Simulation summary

## an isolated pair of neutral Tc and I atoms, lowest electronic state found, relative to the separate atoms
scalar-relativistic r2SCAN results
remark: not checked against measurements; r2SCAN's free Tc atom has a configuration that isn't the lowest in CCSD(T)
pair potential V(r) at r = 1.1 Å: 176.7 eV
pair potential V(r) at r = 1.2 Å: 116.7 eV
pair potential V(r) at r = 1.3 Å: 77.79 eV
pair potential V(r) at r = 1.4 Å: 51.25 eV
pair potential V(r) at r = 1.5 Å: 33.33 eV
pair potential V(r) at r = 1.6 Å: 21.18 eV

## the reaction SiBrN(CH3)2* → SiN(CH3)2* + Br* on Si-terminated tetragonal WSi2(112)
RPBE//rev-vdW-DF2 results
remark: not checked against measurements
reaction energy for separately adsorbed reactants and products: -0.27 eV

## gas-phase reaction GeEt4 → GeEt3 + Et
a collision-limit estimate on CCSD(T)//PBE0-D3(BJ) results
remark: not checked against measurements
common logarithm of an upper bound on the high-pressure-limit rate constant in s⁻¹ at 200 °C: -15.1
common logarithm of an upper bound on the high-pressure-limit rate constant in s⁻¹ at 300 °C: -8.8
common logarithm of an upper bound on the high-pressure-limit rate constant in s⁻¹ at 400 °C: -4.4

## h-BN (P63/mmc), Pd on B's site
DD-RSH-CAM results
spectral width of the emission at room temperature (h⁺ capture, initial q = -1): 0.58 eV

## the aqueous cleavage of the Si-O bond of SiH2(OSiH3)-OSiH3 (a cluster model of hydrogen silsesquioxane) by HF with H3O⁺, 3 further explicit waters, etchant at 1 mol/L, its parts already together, associative path
ωB97M-V/SMD//B3LYP-D4 results
remark: this method missed its lab check; in ωB97M-V/SMD it lies below a neighboring minimum, so is no barrier from that side
relative Gibbs energy of TS2 (2 H transfers, 25 °C, separated reactants = 0): 56.8 kJ/mol

## cyclic surface species cyclo[CH2CH2CH2CHCH] on the mixed nickel/silicon-terminated NiSi(111) face
rev-vdW-DF2 results
remark: this method missed its lab check on binding energies
harmonic Gibbs free energy of adsorption at 10 Pa and 200 °C: -0.32 eV
harmonic Gibbs free energy of adsorption at 10 Pa and 300 °C: -0.04 eV
harmonic Gibbs free energy of adsorption at 10 Pa and 400 °C: 0.24 eV

## cod adsorbed on Rh(211), cod: 1,5-cyclooctadiene
rev-vdW-DF2 results
ΔZPE of adsorption: -0.03 eV
sum of net atomic Bader charges over the adsorbate: -0.06 e
work-function difference between the surface with and without the adsorbate, one adsorbate per 1.07 nm²: -0.95 eV
maximum harmonic vibrational wavenumber of the adsorbate: 2978 1/cm

## Pca2_1 HfO2 (011) slab in vacuum (8 cation layers), polar axis c, with 1 × (NH2⁻ added on the positive face and H⁺ added on the negative face) per 37 Å² cell
HSE06 on r2SCAN+rVV10 geometries results
remark: not checked against measurements; sensitive to the arrangement of H
E_vac(P+ face) − E_vac(P− face): 1.12 eV

## gas-phase reaction SnMe3(hmds) → SnMe3 + hmds, hmds: bis(trimethylsilyl)amido
r2SCAN-D4//PBE0-D3(BJ) results
remark: not checked against measurements
BDE_298: 317.4 kJ/mol

## bare (101)-oriented anatase TiO2 substrate, ordered monolayer of the thiol C2H6S (R-SH → RS* + H*, R = ethyl, H* on a surface anion), 3.45 molecules per nm², 2 per cell
BEEF-vdW on rev-vdW-DF2 geometries results
remark: this kind of calculation missed its lab check; such changes were mostly too negative; protons moved, so the layer isn't quite the equation's product
work function shift ΔΦ on coating (vacuum-level step, excluding band bending): -1.54 eV

## pair of neutral Ti and Nb atoms in vacuum, lowest electronic state found, spin-unrestricted
scalar-relativistic r2SCAN results
expectation value of the total spin-squared operator S² at r = 2 Å: 3.94

## CHCHC(CHC)CHC* + O* -> CCHC(CHC)CHC* + OH* on Ni (111)
rev-vdW-DF2 results
r(C···H) of the scissile bond in the transition structure: 1.44 Å
transition-state H–O distance for the bond being formed: 1.25 Å
abs(ν_imag) at the TS, rigid slab: 1630 1/cm
q_ads(TS), net Bader charge: -1.96 e
ZPE correction to E_a,fwd: -0.15 eV

## polar orthorhombic (Pca21) ZrO2 with Gd on 6.25% of the cation sites and Ta on 6.25% of the cation sites, stress-free, one quasi-random Zr28Gd2Ta2O64 cell, uniform polarization reversal with oxygen crossing the cation planes, through Pbcm
PBEsol results
remark: not checked against measurements
energy barrier to polarisation reversal, ΔE_b: 128.8 meV per formula unit
ΔE(reversed − initial), same dopant site occupancy: -0.2 meV per formula unit
spontaneous polarization P_s (half the switched charge along c): 66.4 μC cm⁻²

## monoclinic ZrO2 (P2_1/c), substitutional Nb impurity at the Zr site, in its lowest form at each charge
HSE06 results
remark: the supercell may bias an open shell's anisotropy; not checked against measurements
change in defect formation energy at -1.5% volumetric strain under hydrostatic deformation, charge state 0: -36 meV
change in defect formation energy at +1.5% volumetric strain under hydrostatic deformation, charge state 0: 41 meV
change in defect formation energy at -2% biaxial strain in the (001) plane for charge state 0: -103 meV
change in defect formation energy at +2% biaxial strain in the (001) plane for charge state 0: 78 meV
ΔE_f (q = 0) at -1% strain under uniaxial stress along [100]: -12 meV
ΔE_f (q = 0) at +1% strain under uniaxial stress along [100]: 12 meV

## gas-phase ion-pair formation e⁻ + i-C3F7OCH3 → (CF3)2CFOCH2⁺ + H⁻ + e⁻, parent molecule: heptafluoroisopropyl methyl ether
B2GP-PLYP-D3(BJ)//ωB97X-D3(BJ) results
remark: not checked against measurements
E_th (thermochemical, 0 K): 11.60 eV

## clean Ag(111), ordered monolayer of the phosphonic acid C8H19O3P (R-PO(OH)2 → RPO3H* + ½ H2, R = octyl), 4.63 molecules per nm², 1 per cell
rev-vdW-DF2 results
remark: not checked against measurements
monolayer formation energy per molecule from the uncoated substrate and the vapor (negative values favorable): -1.62 eV
SAM formation energy per area vs the unfunctionalized surface and gas-phase precursor (favorable when negative): -7.5 eV/nm²
Φ_bare: 4.77 eV

## the reaction Ru(acac)3* → Ru(CH3C(O)CHC(CH2)O)(acac)2* + H* on Ru(0001) precovered with 0.6 acac per nm², 1.59 nm² cell, acac: acetylacetonate
r2SCAN+rVV10//rev-vdW-DF2 results
remark: the same calculation in rev-vdW-DF2 missed its lab check on clean surfaces' barriers; any barrier to entering the layer is left out
apparent activation energy relative to the gas-phase reactant: -3.65 eV

## glassy Al2O3, reaction Al-O + HF → Al-F + H-O of one molecule with one Al-O bond, at one 1.91 Å bond picked as typical, with the attacked Al bonded to 5 O, and the leaving O to 4 Al at angles of 91°, 92° and 156° to the bond, in the product
r2SCAN+rVV10 results
remark: a learned potential made the glass; the molecule splits at another bond first; the attacked bond doesn't fully break
net atomic charge on the attacked Al (Bader): 2.52 e
Bader charge on the leaving O atom: -1.59 e
Bader charge on the F atom of the molecule: -0.85 e
QTAIM charge of the transferred H atom: 0.67 e

## clean Ir(111), C atom (bonded to H, C and N, and to Ir of the surface; one of 2 alike) of intact adsorbed pyrrole, coverage 0.98 per nm²
r2SCAN ΔSCF on r2SCAN+rVV10 geometries results
remark: its lab check passed, but had no case like this
C 1s core-level binding energy (CLBE, Fermi-level reference, aligned to one measured peak): 285.41 eV

## Ba⁺ production in the gas phase through e⁻ + BaI → Ba⁺ + I + 2e⁻
CCSD(T)//ωB97X-D3(BJ) results
remark: not checked against measurements; the neutral has a lower form
E_th (thermochemical, 0 K): 8.28 eV

## BPSG dielectric containing three boron and two phosphorus atoms per 14 silicon atoms (represented by Si28B6P4O75), reaction B-O + HF → B-F + H-O of one molecule with one B-O bond, at one 1.37 Å bond picked for a low transition state, with the attacked B bonded to 3 O, and the leaving O to 1 B and 1 Si at an angle of 127° to the bond
rev-vdW-DF2 on r2SCAN+rVV10 geometries results
remark: not checked against measurements; the glass is a bond-switching model
insertion energy of the intact molecule from the gas phase to a site beside the bond in the empty glass: -0.39 eV

## reaction Ru(CH3C(O)CC(CH3)O)(acac)2* → Ru(acac)2* + CH3C(O)CC(CH3)O* on Al-terminated RuAl(100), acac: acetylacetonate
harmonic transition-state theory on RPBE//rev-vdW-DF2 results
log10 k_b (s⁻¹ per site, unit coverages) at 300 °C: -11.7

## 4H-SiC (P6_3mc), substitutional Tc impurity at the Si site, on the quasi-cubic site of Si, net spin 2 μB at charge +1 and 1 μB at charge 0
HISS results
configuration-coordinate difference ΔQ between the q = +1 and q = 0 equilibrium geometries: 0.69 amu^½ Å
largest single-atom relaxation between charge states +1 and 0: 0.05 Å

## third intermediate in the aqueous cleavage of the Ge-Si bond of Ge(SiH3)F2-SiH3 (a cluster model of SiGe) by F⁻, 3 further explicit waters, etchant at 1 mol/L, associative path; at this point: with the bond broken and a new group on the center
B3LYP-D4/C-PCM results
Ge–Si distance to the leaving group: 4.275 Å
interatomic distance between Ge and O in the new bond: 2.035 Å
angle between the newly formed bond and the leaving-group bond: 46 degrees

## a shorted capacitor of polar (Pca21) Hf0.5Zr0.5O2 (001) between V-ended VN(111) electrodes, 8 cation planes thick, ordered alloy, rock-salt VN strained to fit the film, abrupt single-domain model, polarization counted from cubic fluorite, planes counted from the interface that the polarization points away from
r2SCAN+rVV10 results
remark: not checked against measurements
cation–anion polar displacement along the film normal in cation plane 2: 0.30 Å
cation–anion polar displacement along the film normal in cation plane 3: 0.31 Å
cation–anion polar displacement along the film normal in cation plane 4: 0.31 Å
cation–anion polar displacement along the film normal in cation plane 5: 0.31 Å
cation–anion polar displacement along the film normal in cation plane 6: 0.32 Å
cation–anion polar displacement along the film normal in cation plane 7: 0.32 Å

## B2 NiAl, substitutional Au impurity at the Ni site
PBEsol results
remark: not checked against measurements
isotropic elastic dipole (positive for lattice expansion): 9.2 eV

## amorphous In-Ga-Zn oxide (In:Ga:Zn = 1:1:2), Ga atom (bonded to 4 O at 1.83 to 1.97 Å), defect-free, quenched sample 5
r2SCAN results
remark: such values missed their lab check; a learned potential made the glass
⁷¹Ga C_Q: 14.8 MHz
EFG asymmetry parameter η: 0.83

## wurtzite AlN with Gd on 8.33% of the cation sites, (0001) film at +2% biaxial strain, one quasi-random Al44Gd4N48 cell
r2SCAN+rVV10 results
CN_eff(Al): 4.0
mean interatomic distance from Al to its bonded neighbors: 1.918 Å
CN_eff(Gd): 4.2
mean interatomic distance from Gd to its bonded neighbors: 2.246 Å
CN_eff(N): 3.8
mean interatomic distance from N to its bonded neighbors: 1.925 Å

## ZnO, substitutional Bi impurity at the Zn site, charge +3, atom: Bi with 5 O at 2.06 to 2.25 Å, part of the defect
r2SCAN results
ground-state Bader charge of Bi: 2.32 e

## HI adsorbate on a substrate-free MoS2 monolayer, coverage 0.72 per nm², intact
rev-vdW-DF2//r2SCAN+rVV10 results
remark: not checked against measurements
E_ads (negative for stable adsorption): -0.20 eV

## hydrogenated amorphous silicon carbonitride (SiCN:H) with 39% H (modelled as Si36N22C28H54), reaction Si-H + HF → Si-F + H2 of one molecule with one Si-H bond, lowest found in a search over such bonds
PBE0-D3(BJ) on r2SCAN+rVV10 geometries results
remark: barely checked against measurements; the glass is a bond-switching model; probably about 0.2 eV too low, to judge by coupled cluster on molecules
transition-state energy relative to the gas-phase molecule and pristine glass: 0.75 eV

## thermal ALD of NiSi2 on Si-terminated NiSi2(111) from NiCp2, then Si2Cl6, then H2, doses: 10 Pa for 2 s then 100 Pa for 10 s then 100 Pa for 10 s, with 5 s purges
a mean-field microkinetic model on r2SCAN+rVV10//rev-vdW-DF2 (worse than guessing on published processes) results
remark: this model missed its lab check; growth from the precursor alone may be false; the model has no sink for the precursor's carbon, so any that stays limits growth; saturation is unsure, as dense layers rebuild the surface; no growth of NiSi2; that may be false, as this functional puts deposition too far uphill; not yet steady
net GPC (Ni, 100 °C): 0.00 atoms/nm²
net GPC (Si, 100 °C): 0.00 atoms/nm²